Relaxed structures from a DFT study of one He atom in borosilicate glass with four B to 15 Si (modelled as Si30B8O72)

They can include metastable forms, forms that only their symmetry keeps from distorting, and reference structures, such as a clean host or a free molecule. Many lattices were held, and may come from another functional. Learned potentials proposed many of the starting structures, and made any amorphous part.

A cell of the film with one added He (8 B, 1 He, 72 O and 30 Si atoms), relaxed in r2SCAN+rVV10:
111
Lattice="11.9836 0.0909 0.2505 0.0905 11.5842 0.0179 0.25 0.0179 11.8101" pbc="T T T"
Si 0.655 1.619 0.223
O 10.341 5.898 0.23
Si 3.215 8.206 0.155
Si 0.985 10.217 0.185
Si 10.077 10.118 0.289
O 11.034 1.863 0.383
He 5.219 5.202 0.379
O 6.669 7.902 0.52
O 8.891 2.764 0.561
O 1.063 0.14 0.727
O 2.248 9.379 0.692
O 11.529 9.721 0.93
B 10.056 2.386 1.175
O 1.279 2.728 1.194
Si 8.101 8.111 1.194
O 9.29 11.103 1.329
O 3.475 7.184 1.386
B 9.878 6.069 1.492
O 8.696 6.717 1.748
O 7.939 9.129 2.445
O 10.274 2.556 2.502
O 3.521 2.912 2.518
O 10.602 5.538 2.498
Si 1.905 2.992 2.644
Si 8.709 10.522 2.75
Si 3.615 7.39 2.986
O 5.875 3.907 3.071
O 1.48 4.495 3.089
O 3.356 8.94 3.342
O 5.444 1.307 3.404
Si 4.804 2.767 3.48
O 5.096 6.964 3.499
O 7.7 11.542 3.451
O 1.384 1.91 3.719
O 8.07 3.32 3.71
B 7.067 4.234 3.673
O 2.481 6.537 3.744
O 9.946 10.226 3.718
Si 9.647 3.036 3.912
B 10.71 5.515 3.857
B 2.105 5.268 4.031
O 0.31 11.152 3.982
Si 6.205 0.14 4.194
O 5.381 10.391 4.151
O 7.182 5.457 4.272
O 2.942 11.373 4.26
Si 3.825 10.028 4.419
Si 1.423 0.504 4.491
O 10.401 4.351 4.506
O 11.177 6.605 4.528
Si 5.929 6.385 4.764
O 9.9 1.803 4.901
Si 11.012 10.507 4.879
O 4.373 3.011 5.021
O 2.412 4.733 5.255
O 11.486 9.08 5.472
O 4.922 5.517 5.685
O 6.553 7.564 5.663
Si 10.789 7.637 5.705
O 9.183 7.818 5.683
O 6.469 0.471 5.769
Si 3.86 4.307 5.839
O 3.654 9.408 5.909
O 1.196 0.742 6.066
B 9.819 1.103 6.064
O 10.34 11.387 6.083
Si 7.818 8.189 6.446
O 7.625 9.789 6.494
Si 6.744 11.026 7.046
O 11.322 7.08 7.118
O 9.328 1.697 7.186
O 3.724 3.865 7.355
Si 3.865 9.85 7.458
Si 1.465 0.442 7.621
O 5.331 10.509 7.623
O 2.745 10.95 7.834
O 7.937 7.647 7.957
O 7.433 0.205 8.221
O 7.164 2.833 8.227
O 1.89 1.867 8.25
O 1.525 7.22 8.342
Si 8.232 1.605 8.361
O 3.752 8.567 8.425
Si 11.908 7.45 8.57
O 12.177 11.526 8.557
O 6.87 5.403 8.73
Si 3.71 4.351 8.883
O 3.742 5.955 8.915
O 11.512 8.975 8.953
Si 2.942 7.34 9.097
Si 7.486 6.805 9.242
Si 6.603 3.915 9.303
B 1.905 2.462 9.474
O 2.426 3.718 9.637
O 5.031 3.748 9.594
O 11.306 6.376 9.604
Si 11.857 10.39 9.654
O 8.941 1.762 9.819
O 6.362 7.66 10.035
O 9.952 4.17 10.222
O 8.744 6.529 10.216
O 1.188 10.176 10.364
O 1.421 1.771 10.527
Si 10.14 5.759 10.505
O 10.602 10.774 10.632
O 7.401 3.693 10.697
O 2.747 7.528 10.695
Si 8.898 3.065 10.794
B 6.08 8.128 11.281
O 4.902 8.794 11.49
O 9.413 8.802 11.962

A cell of the film with one added He (8 B, 1 He, 72 O and 30 Si atoms), relaxed in r2SCAN+rVV10:
111
Lattice="11.9836 0.0909 0.2505 0.0905 11.5842 0.0179 0.25 0.0179 11.8101" pbc="T T T"
Si 0.662 1.617 0.222
Si 3.216 8.2 0.159
Si 0.987 10.215 0.186
Si 10.077 10.123 0.287
O 11.041 1.858 0.38
O 6.672 7.892 0.523
O 8.9 2.766 0.559
O 1.073 0.138 0.726
O 2.244 9.369 0.696
O 11.527 9.726 0.93
B 10.065 2.386 1.172
O 1.282 2.729 1.193
Si 8.104 8.112 1.193
O 9.289 11.108 1.326
O 3.479 7.173 1.385
B 9.893 6.078 1.485
O 8.71 6.723 1.746
O 7.94 9.132 2.442
O 10.285 2.558 2.497
O 3.527 2.921 2.515
O 10.621 5.547 2.488
Si 1.91 2.996 2.643
Si 8.708 10.526 2.747
Si 3.618 7.387 2.986
O 5.883 3.911 3.064
O 1.483 4.496 3.093
O 3.36 8.938 3.337
O 5.442 1.311 3.402
O 7.698 11.546 3.446
Si 4.809 2.774 3.475
O 5.099 6.964 3.502
O 1.394 1.914 3.719
O 8.081 3.332 3.698
B 7.073 4.241 3.668
O 2.483 6.539 3.746
O 9.944 10.234 3.716
B 10.722 5.524 3.847
Si 9.657 3.046 3.905
B 2.108 5.269 4.035
O 0.307 11.163 3.978
O 5.381 10.394 4.147
Si 6.203 0.144 4.191
O 7.185 5.461 4.274
O 2.94 11.369 4.259
Si 3.827 10.026 4.416
Si 1.425 0.506 4.489
O 10.415 4.359 4.495
O 11.181 6.617 4.521
Si 5.932 6.389 4.767
O 9.903 1.817 4.899
Si 11.01 10.517 4.877
O 4.382 3.02 5.018
O 2.417 4.735 5.258
O 11.486 9.092 5.469
O 4.927 5.524 5.691
O 6.557 7.571 5.662
Si 10.794 7.646 5.7
O 9.187 7.822 5.684
O 6.469 0.474 5.765
Si 3.867 4.312 5.841
O 3.66 9.405 5.907
O 1.198 0.743 6.065
B 9.818 1.115 6.061
O 10.338 11.399 6.08
Si 7.822 8.195 6.447
O 7.629 9.795 6.494
Si 6.745 11.031 7.044
He 9.289 4.851 7.145
O 11.334 7.089 7.109
O 9.323 1.708 7.182
O 3.733 3.865 7.357
Si 3.869 9.85 7.455
Si 1.47 0.443 7.619
O 5.333 10.512 7.62
O 2.747 10.948 7.829
O 7.938 7.652 7.958
O 7.431 0.214 8.218
O 1.897 1.866 8.249
O 7.161 2.844 8.231
O 1.529 7.226 8.341
Si 8.23 1.615 8.359
O 3.758 8.569 8.426
Si 11.912 7.455 8.564
O 12.182 11.529 8.558
O 6.866 5.412 8.737
Si 3.713 4.353 8.883
O 3.744 5.957 8.911
O 11.514 8.979 8.95
Si 2.946 7.343 9.097
Si 7.487 6.812 9.244
Si 6.602 3.923 9.31
B 1.91 2.462 9.473
O 2.427 3.72 9.633
O 5.031 3.755 9.603
O 11.306 6.378 9.592
Si 11.86 10.392 9.654
O 8.94 1.769 9.817
O 6.365 7.669 10.037
O 9.953 4.176 10.221
O 8.747 6.535 10.215
O 1.19 10.174 10.366
O 1.428 1.771 10.526
Si 10.143 5.765 10.499
O 10.605 10.778 10.63
O 7.402 3.701 10.703
O 2.751 7.526 10.695
Si 8.9 3.071 10.794
B 6.082 8.128 11.286
O 4.904 8.793 11.499
O 10.604 5.928 12.032
O 9.411 8.808 11.959

A cell of the film with one added He (8 B, 1 He, 72 O and 30 Si atoms), relaxed in r2SCAN+rVV10:
111
Lattice="11.9836 0.0909 0.2505 0.0905 11.5842 0.0179 0.25 0.0179 11.8101" pbc="T T T"
Si 0.674 1.597 0.211
Si 3.238 8.213 0.158
Si 0.989 10.194 0.202
O 10.306 5.855 0.264
Si 10.087 10.112 0.314
O 11.056 1.862 0.358
O 8.902 2.735 0.535
O 6.662 7.919 0.512
O 1.058 0.12 0.737
O 2.253 9.36 0.717
O 11.535 9.693 0.948
B 10.079 2.393 1.147
O 1.304 2.706 1.177
Si 8.087 8.117 1.201
O 3.546 7.179 1.365
O 9.31 11.098 1.36
B 9.855 6.076 1.522
O 8.666 6.719 1.76
O 7.92 9.136 2.449
O 10.309 2.607 2.466
O 3.514 2.922 2.542
O 10.604 5.606 2.536
Si 1.894 2.959 2.644
Si 8.706 10.515 2.771
Si 3.661 7.346 2.971
O 5.88 3.893 3.079
O 1.425 4.44 3.109
O 5.432 1.292 3.394
O 3.354 8.875 3.375
Si 4.804 2.757 3.487
O 5.143 6.944 3.493
O 7.704 11.547 3.463
O 1.378 1.856 3.697
O 8.087 3.308 3.675
B 7.076 4.214 3.675
O 2.538 6.442 3.671
O 9.924 10.193 3.754
Si 9.668 3.048 3.883
B 10.721 5.536 3.89
B 2.107 5.209 4.014
O 0.294 11.11 3.997
O 5.381 10.367 4.1
Si 6.191 0.123 4.181
O 2.932 11.325 4.237
O 7.194 5.423 4.303
Si 3.835 9.997 4.412
Si 1.418 0.458 4.483
O 10.398 4.36 4.509
O 11.212 6.599 4.59
Si 5.94 6.358 4.776
O 9.931 1.797 4.85
Si 10.988 10.496 4.913
O 4.39 2.988 5.035
O 2.412 4.696 5.248
O 11.449 9.083 5.545
O 4.911 5.504 5.683
O 6.545 7.537 5.687
O 9.169 7.777 5.693
O 6.426 0.44 5.763
Si 3.861 4.285 5.843
He 1.795 7.584 5.823
Si 10.777 7.626 5.755
O 3.703 9.424 5.922
B 9.81 1.131 6.03
O 1.206 0.706 6.061
O 10.318 11.411 6.092
Si 7.811 8.171 6.458
O 7.621 9.773 6.481
Si 6.746 11.01 7.043
O 9.292 1.758 7.122
O 11.282 7.071 7.178
O 3.727 3.853 7.362
Si 3.883 9.851 7.475
Si 1.472 0.43 7.621
O 5.354 10.493 7.671
O 2.764 10.954 7.846
O 7.934 7.65 7.977
O 7.463 0.203 8.188
O 1.876 1.868 8.234
O 7.13 2.827 8.223
Si 8.226 1.621 8.324
O 1.499 7.229 8.389
O 3.74 8.559 8.425
Si 11.884 7.454 8.618
O 12.189 11.514 8.569
O 6.871 5.397 8.735
Si 3.698 4.347 8.886
O 3.72 5.951 8.905
O 11.486 8.981 8.984
Si 2.932 7.339 9.109
Si 6.589 3.91 9.307
Si 7.476 6.8 9.254
B 1.909 2.445 9.466
O 2.415 3.706 9.634
O 5.019 3.76 9.611
O 11.297 6.39 9.666
Si 11.86 10.391 9.677
O 8.953 1.769 9.774
O 6.341 7.651 10.035
O 9.94 4.172 10.21
O 8.726 6.528 10.24
O 1.194 10.155 10.38
O 1.461 1.729 10.52
Si 10.118 5.753 10.533
O 7.395 3.672 10.694
O 2.764 7.524 10.709
O 10.617 10.788 10.665
Si 8.897 3.053 10.774
B 6.074 8.146 11.273
O 4.906 8.834 11.476
O 9.413 8.803 11.979

A cell of the film with one added He (8 B, 1 He, 72 O and 30 Si atoms), relaxed in r2SCAN+rVV10:
111
Lattice="11.9836 0.0909 0.2505 0.0905 11.5842 0.0179 0.25 0.0179 11.8101" pbc="T T T"
Si 0.701 1.624 0.214
Si 3.221 8.201 0.16
Si 0.992 10.22 0.188
O 11.083 1.893 0.34
Si 10.086 10.133 0.294
O 8.933 2.777 0.511
O 6.682 7.891 0.522
O 1.073 0.141 0.735
O 2.252 9.374 0.693
O 11.536 9.723 0.932
B 10.104 2.424 1.126
O 1.313 2.733 1.192
Si 8.111 8.12 1.194
O 9.304 11.115 1.338
O 3.471 7.175 1.391
B 9.908 6.096 1.488
O 8.719 6.733 1.749
O 10.327 2.628 2.448
O 7.942 9.141 2.442
O 3.533 2.946 2.537
O 10.666 5.615 2.49
Si 1.916 3.008 2.649
Si 8.716 10.529 2.754
O 5.897 3.922 3.049
Si 3.619 7.39 2.991
O 1.477 4.508 3.091
O 3.353 8.939 3.348
O 5.455 1.317 3.367
Si 4.831 2.783 3.471
O 5.105 6.973 3.497
O 7.709 11.55 3.453
O 8.109 3.363 3.645
B 7.09 4.26 3.641
O 1.394 1.924 3.72
O 9.949 10.225 3.725
B 10.749 5.569 3.85
O 2.497 6.536 3.762
Si 9.685 3.086 3.86
B 2.121 5.263 4.036
O 0.306 11.171 3.981
O 5.379 10.403 4.127
Si 6.202 0.152 4.174
O 7.195 5.475 4.26
O 2.939 11.378 4.252
Si 3.827 10.037 4.413
Si 1.425 0.515 4.488
O 10.424 4.398 4.478
O 11.207 6.649 4.544
O 9.934 1.84 4.836
Si 5.941 6.397 4.759
Si 11.006 10.537 4.888
O 4.438 3.012 5.026
O 2.448 4.702 5.242
O 11.478 9.124 5.514
O 6.45 0.494 5.748
O 4.942 5.527 5.686
O 6.559 7.579 5.657
Si 10.793 7.671 5.72
O 9.185 7.834 5.679
Si 3.899 4.302 5.838
O 3.671 9.431 5.911
B 9.811 1.163 6.011
O 1.2 0.751 6.065
O 10.321 11.444 6.065
Si 7.819 8.216 6.436
O 7.623 9.816 6.46
Si 6.749 11.053 7.024
O 9.29 1.783 7.105
O 11.31 7.106 7.135
He 0.283 4.124 7.326
O 3.761 3.862 7.356
Si 3.88 9.877 7.459
Si 1.474 0.463 7.621
O 5.345 10.538 7.624
O 2.755 10.973 7.834
O 7.933 7.697 7.956
O 7.458 0.235 8.181
O 1.897 1.892 8.241
O 7.135 2.859 8.212
Si 8.229 1.651 8.311
O 1.532 7.283 8.33
O 3.772 8.599 8.433
Si 11.912 7.492 8.575
O 12.188 11.557 8.567
O 6.896 5.432 8.711
Si 3.721 4.378 8.875
O 3.734 5.982 8.872
O 11.5 9.013 8.952
Si 2.95 7.371 9.087
Si 7.499 6.836 9.233
Si 6.61 3.951 9.295
B 1.941 2.473 9.47
O 2.438 3.74 9.626
O 5.042 3.81 9.614
O 11.339 6.419 9.624
Si 11.861 10.418 9.661
O 8.965 1.804 9.756
O 6.368 7.668 10.039
O 9.973 4.203 10.178
O 8.767 6.564 10.196
O 1.193 10.185 10.367
O 1.512 1.76 10.533
Si 10.157 5.786 10.492
O 10.612 10.804 10.645
Si 8.926 3.092 10.75
O 7.427 3.72 10.677
O 2.763 7.529 10.69
B 6.088 8.126 11.289
O 4.912 8.79 11.508
O 10.596 5.911 12.033
O 9.416 8.82 11.96

A cell of the film with one added He (8 B, 1 He, 72 O and 30 Si atoms), relaxed in r2SCAN+rVV10:
111
Lattice="11.3768 0.2237 0.1267 0.2234 11.6565 -0.1698 0.1243 -0.1699 11.7415" pbc="T T T"
O 10.669 2.817 0.164
Si 9.314 6.74 0.435
O 10.165 5.374 0.488
Si 6.511 5.703 0.469
O 5.581 2.43 0.643
Si 11.298 4.236 0.649
O 3.485 4.091 0.845
O 10.65 10.875 0.832
O 7.826 6.456 0.999
Si 6.391 1.129 1.192
O 9.987 7.852 1.391
Si 4.844 3.588 1.535
O 7.862 1.571 1.681
O 5.855 4.841 1.673
He 5.388 8.982 1.893
O 0.415 3.82 2.059
Si 10.913 11.087 2.41
O 5.568 0.521 2.461
O 2.901 0.793 2.533
O 1.042 11.388 2.474
B 2.357 11.394 2.792
O 4.48 2.876 2.94
Si 9.792 8.38 2.905
Si 8.657 1.76 3.078
O 9.551 3.105 3.052
O 10.747 9.654 3.136
O 9.624 0.469 3.235
Si 4.327 1.266 3.169
O 8.252 8.852 3.153
Si 11.023 3.581 3.531
O 2.989 10.429 3.544
O 10.152 7.192 3.931
O 0.37 2.142 4.191
O 6.803 6.922 4.226
O 7.602 1.97 4.307
O 6.831 4.262 4.44
Si 7.357 8.438 4.43
O 10.942 4.802 4.57
O 6.153 9.481 4.674
O 4.329 1.042 4.768
B 2.72 9.989 4.812
B 7.057 3.028 4.996
Si 10.158 6.101 5.114
Si 7.102 5.671 5.217
O 1.444 9.75 5.211
B 3.339 1.625 5.505
Si 0.61 1.489 5.649
O 8.683 5.633 5.583
O 2.154 0.961 5.667
O 3.721 9.762 5.703
O 8.306 8.39 5.755
O 3.474 2.905 5.965
Si 5.281 9.692 6.034
O 11.099 0.389 6.062
O 6.723 2.884 6.317
Si 0.407 10.339 6.284
O 10.948 6.679 6.394
O 10.563 9.535 6.467
O 6.214 5.886 6.558
O 0.341 2.603 6.781
O 5.761 11.034 6.809
Si 9.065 9.194 6.923
O 5.576 8.426 7.015
O 3.664 6.673 7.061
O 8.346 10.614 7.117
B 3.838 3.182 7.246
O 9.117 2.813 7.336
B 2.992 5.544 7.422
Si 5.254 6.887 7.402
O 1.653 5.507 7.568
Si 7.54 2.615 7.673
O 3.739 4.435 7.723
Si 11.492 6.151 7.824
O 1.025 10.471 7.769
Si 7.044 11.27 7.776
Si 10.556 3.239 7.949
O 4.283 2.157 8.041
O 7.172 1.15 8.211
O 10.633 4.829 8.234
O 9.016 8.335 8.297
O 7.117 3.658 8.843
O 2.309 0.7 8.941
O 11.313 7.307 8.948
O 5.442 6.648 8.993
Si 1.917 10.89 9.034
O 3.138 9.865 9.246
O 6.749 10.557 9.194
O 10.789 2.433 9.323
Si 3.606 1.555 9.379
Si 10.015 8.087 9.552
O 4.685 0.639 10.132
B 7.544 3.66 10.142
B 3.867 9.202 10.187
O 10.375 9.505 10.233
O 3.102 2.741 10.32
O 3.549 5.338 10.38
Si 4.559 6.598 10.359
O 3.596 7.892 10.409
O 1.025 10.897 10.388
Si 5.823 11.048 10.416
O 8.485 2.767 10.581
O 9.746 0.476 10.733
Si 9.938 2.076 10.653
O 9.335 7.131 10.663
O 4.886 9.809 10.872
O 7.009 4.564 10.984
Si 10.872 10.848 10.977
Si 2.892 4.088 11.154
O 1.311 4.308 11.375
O 5.546 6.582 11.637
O 6.801 11.499 11.615

A cell of the film with one added He (8 B, 1 He, 72 O and 30 Si atoms), relaxed in r2SCAN+rVV10:
111
Lattice="11.3768 0.2237 0.1267 0.2234 11.6565 -0.1698 0.1243 -0.1699 11.7415" pbc="T T T"
O 10.677 2.818 0.159
Si 9.32 6.74 0.43
O 10.174 5.375 0.481
Si 6.516 5.703 0.466
O 5.586 2.431 0.639
Si 11.306 4.237 0.645
O 3.491 4.091 0.843
O 10.652 10.872 0.826
O 7.833 6.451 0.996
Si 6.396 1.129 1.188
O 9.992 7.853 1.386
Si 4.85 3.588 1.532
O 7.868 1.571 1.677
O 5.86 4.84 1.671
O 0.421 3.822 2.055
Si 10.918 11.086 2.403
O 5.573 0.521 2.457
O 2.907 0.792 2.527
O 1.047 11.384 2.464
B 2.361 11.393 2.785
O 4.484 2.875 2.937
Si 9.794 8.379 2.9
O 9.557 3.106 3.046
Si 8.663 1.761 3.074
O 8.252 8.85 3.146
O 10.749 9.653 3.13
O 9.632 0.47 3.23
Si 4.332 1.264 3.166
Si 11.028 3.582 3.527
O 2.994 10.428 3.538
O 10.153 7.192 3.927
He 3.273 5.627 4.05
O 0.374 2.142 4.186
O 6.806 6.919 4.221
O 7.61 1.97 4.304
O 6.835 4.259 4.437
Si 7.357 8.436 4.423
O 10.945 4.802 4.565
O 6.151 9.476 4.665
O 4.333 1.04 4.764
B 2.723 9.986 4.805
B 7.062 3.026 4.993
Si 10.16 6.101 5.109
Si 7.105 5.67 5.213
O 1.445 9.749 5.202
B 3.342 1.624 5.5
Si 0.613 1.488 5.644
O 8.685 5.633 5.58
O 2.158 0.96 5.662
O 8.307 8.394 5.748
O 3.722 9.759 5.697
O 3.477 2.905 5.959
Si 5.283 9.689 6.026
O 11.103 0.388 6.057
O 6.727 2.881 6.314
Si 0.411 10.338 6.278
O 10.95 6.679 6.39
O 10.566 9.535 6.464
O 6.213 5.883 6.553
O 0.343 2.602 6.776
O 5.763 11.03 6.802
Si 9.067 9.193 6.918
O 5.579 8.424 7.008
O 3.666 6.675 7.069
O 8.348 10.613 7.116
B 3.84 3.181 7.241
O 9.119 2.808 7.333
B 2.993 5.542 7.422
Si 5.258 6.886 7.4
O 1.654 5.505 7.565
Si 7.542 2.611 7.671
O 3.741 4.433 7.72
Si 11.493 6.15 7.82
O 1.034 10.467 7.761
Si 7.044 11.266 7.773
Si 10.558 3.237 7.945
O 4.285 2.155 8.036
O 7.171 1.147 8.209
O 10.634 4.828 8.229
O 9.017 8.331 8.29
O 7.12 3.655 8.84
O 2.311 0.7 8.938
O 11.314 7.306 8.944
O 5.452 6.65 8.992
Si 1.921 10.89 9.029
O 3.143 9.866 9.246
O 6.745 10.554 9.191
O 10.794 2.433 9.319
Si 3.609 1.555 9.375
Si 10.016 8.087 9.547
O 4.687 0.639 10.129
B 7.546 3.659 10.139
B 3.871 9.203 10.187
O 10.374 9.506 10.226
O 3.11 2.742 10.317
O 3.559 5.339 10.378
Si 4.568 6.6 10.357
O 3.602 7.892 10.406
O 1.025 10.896 10.38
Si 5.825 11.048 10.415
Si 9.943 2.078 10.65
O 8.491 2.772 10.581
O 9.748 0.478 10.73
O 9.336 7.131 10.659
O 4.887 9.812 10.878
O 7.007 4.564 10.979
Si 10.872 10.848 10.97
Si 2.9 4.089 11.15
O 1.319 4.309 11.371
O 5.554 6.587 11.638
O 6.807 11.501 11.61

A cell of the film with one added He (8 B, 1 He, 72 O and 30 Si atoms), relaxed in r2SCAN+rVV10:
111
Lattice="11.3768 0.2237 0.1267 0.2234 11.6565 -0.1698 0.1243 -0.1699 11.7415" pbc="T T T"
O 10.675 2.817 0.163
Si 9.318 6.74 0.434
O 10.169 5.373 0.487
Si 6.513 5.706 0.469
O 5.585 2.433 0.643
Si 11.303 4.237 0.65
O 3.489 4.092 0.845
O 10.649 10.872 0.829
O 7.83 6.456 0.998
Si 6.394 1.13 1.192
O 9.992 7.851 1.391
Si 4.848 3.59 1.535
O 7.866 1.571 1.681
O 5.857 4.844 1.674
O 0.418 3.822 2.06
Si 10.916 11.086 2.406
O 5.571 0.523 2.461
O 2.905 0.794 2.529
O 1.046 11.386 2.465
B 2.36 11.395 2.787
O 4.482 2.878 2.94
Si 9.795 8.379 2.905
O 9.554 3.105 3.05
Si 8.661 1.76 3.078
O 10.75 9.653 3.134
O 9.63 0.469 3.233
Si 4.33 1.267 3.168
O 8.254 8.85 3.151
Si 11.026 3.581 3.532
O 2.992 10.428 3.539
He 2.247 6.301 3.763
O 10.154 7.192 3.932
O 0.372 2.141 4.191
O 6.807 6.919 4.224
O 7.609 1.969 4.309
O 6.837 4.26 4.442
Si 7.358 8.436 4.426
O 10.941 4.8 4.571
O 6.15 9.476 4.666
O 4.33 1.042 4.767
B 2.721 9.991 4.808
B 7.062 3.026 4.997
Si 10.161 6.101 5.114
Si 7.106 5.67 5.218
O 1.445 9.752 5.207
B 3.339 1.625 5.503
Si 0.611 1.488 5.648
O 8.686 5.636 5.586
O 2.155 0.959 5.666
O 3.722 9.765 5.699
O 8.306 8.395 5.753
O 3.472 2.905 5.964
Si 5.283 9.691 6.028
O 11.099 0.388 6.062
O 6.725 2.88 6.317
Si 0.409 10.339 6.282
O 10.953 6.679 6.394
O 10.565 9.534 6.466
O 6.215 5.885 6.558
O 0.341 2.602 6.78
O 5.765 11.032 6.803
Si 9.067 9.193 6.923
O 5.577 8.426 7.01
O 3.666 6.673 7.062
O 8.349 10.612 7.124
B 3.838 3.181 7.245
O 9.117 2.811 7.337
B 2.995 5.543 7.422
Si 5.256 6.888 7.401
O 1.655 5.504 7.568
Si 7.54 2.612 7.675
O 3.743 4.434 7.722
Si 11.495 6.15 7.824
O 1.03 10.469 7.766
Si 7.044 11.267 7.777
Si 10.557 3.238 7.949
O 4.283 2.155 8.039
O 7.172 1.148 8.213
O 10.635 4.829 8.234
O 9.018 8.329 8.294
O 7.117 3.655 8.844
O 2.307 0.702 8.94
O 11.316 7.307 8.947
O 5.444 6.653 8.994
Si 1.917 10.892 9.033
O 6.741 10.555 9.195
O 10.79 2.433 9.323
O 3.139 9.869 9.251
Si 3.606 1.556 9.378
Si 10.017 8.086 9.55
O 4.683 0.64 10.133
B 7.545 3.662 10.143
B 3.866 9.205 10.192
O 10.373 9.506 10.229
O 3.106 2.744 10.319
O 3.554 5.341 10.382
Si 4.563 6.602 10.36
O 3.598 7.894 10.41
O 1.023 10.899 10.384
Si 5.821 11.049 10.418
O 8.488 2.773 10.585
O 9.744 0.478 10.734
Si 9.94 2.078 10.654
O 9.338 7.131 10.663
O 4.882 9.814 10.884
O 7.006 4.568 10.982
Si 10.87 10.849 10.974
Si 2.896 4.09 11.154
O 1.315 4.309 11.376
O 5.549 6.588 11.64
O 6.803 11.503 11.613

A cell of the film with one added He (8 B, 1 He, 72 O and 30 Si atoms), relaxed in r2SCAN+rVV10:
111
Lattice="11.3768 0.2237 0.1267 0.2234 11.6565 -0.1698 0.1243 -0.1699 11.7415" pbc="T T T"
O 10.676 2.811 0.163
Si 9.322 6.733 0.438
He 7.394 9.122 0.36
O 10.171 5.366 0.497
Si 6.513 5.705 0.471
O 5.582 2.446 0.643
Si 11.305 4.229 0.651
O 3.484 4.101 0.844
O 10.644 10.871 0.831
O 7.834 6.445 1.002
Si 6.394 1.145 1.189
O 9.993 7.847 1.394
Si 4.842 3.599 1.537
O 7.865 1.583 1.683
O 5.851 4.851 1.679
O 0.424 3.81 2.06
Si 10.914 11.087 2.407
O 5.569 0.529 2.453
O 2.903 0.793 2.525
O 1.042 11.39 2.464
B 2.357 11.396 2.784
O 4.475 2.881 2.939
Si 9.8 8.378 2.907
Si 8.66 1.763 3.08
O 9.556 3.106 3.057
O 10.754 9.654 3.135
O 9.625 0.469 3.233
Si 4.327 1.27 3.164
O 8.26 8.849 3.155
Si 11.031 3.578 3.534
O 2.987 10.43 3.537
O 10.161 7.193 3.935
O 0.373 2.138 4.195
O 6.811 6.919 4.225
O 7.607 1.97 4.311
O 6.835 4.26 4.444
Si 7.362 8.436 4.429
O 10.953 4.802 4.568
O 6.154 9.477 4.665
O 4.329 1.041 4.762
B 2.722 9.992 4.807
B 7.06 3.027 4.999
Si 10.167 6.099 5.114
Si 7.109 5.67 5.218
O 1.447 9.75 5.21
B 3.341 1.625 5.501
O 8.691 5.631 5.581
O 2.158 0.958 5.67
Si 0.613 1.486 5.653
O 3.726 9.769 5.695
O 8.307 8.391 5.757
O 3.476 2.906 5.958
Si 5.286 9.694 6.025
O 11.102 0.386 6.068
O 6.724 2.882 6.32
Si 0.411 10.336 6.286
O 10.955 6.675 6.397
O 10.567 9.53 6.471
O 6.222 5.889 6.561
O 0.343 2.601 6.784
O 5.77 11.035 6.799
Si 9.069 9.189 6.928
O 5.578 8.429 7.009
O 3.67 6.674 7.061
O 8.352 10.609 7.13
B 3.84 3.182 7.24
O 9.118 2.817 7.335
B 2.999 5.543 7.421
Si 5.259 6.891 7.401
O 1.66 5.505 7.569
Si 7.542 2.614 7.676
O 3.748 4.435 7.718
Si 11.499 6.149 7.827
O 1.032 10.465 7.77
Si 7.046 11.268 7.777
O 4.279 2.154 8.034
Si 10.558 3.237 7.952
O 7.177 1.148 8.212
O 10.641 4.827 8.24
O 9.02 8.325 8.299
O 7.118 3.654 8.847
O 2.3 0.708 8.944
O 11.321 7.306 8.949
O 5.445 6.658 8.994
Si 1.917 10.895 9.038
O 6.736 10.558 9.194
O 10.785 2.428 9.323
O 3.143 9.878 9.259
Si 3.601 1.562 9.376
Si 10.02 8.081 9.554
O 4.677 0.647 10.131
B 7.543 3.659 10.146
B 3.871 9.215 10.201
O 10.373 9.501 10.234
O 3.107 2.753 10.314
O 3.551 5.35 10.381
Si 4.565 6.608 10.362
O 3.604 7.904 10.418
O 1.019 10.899 10.388
Si 5.82 11.06 10.418
O 8.486 2.771 10.59
O 9.74 0.474 10.734
Si 9.937 2.074 10.655
O 9.345 7.12 10.665
O 4.884 9.826 10.893
O 7.002 4.564 10.985
Si 10.866 10.847 10.976
Si 2.895 4.098 11.151
O 1.312 4.309 11.373
O 5.554 6.591 11.639
O 6.807 11.527 11.602
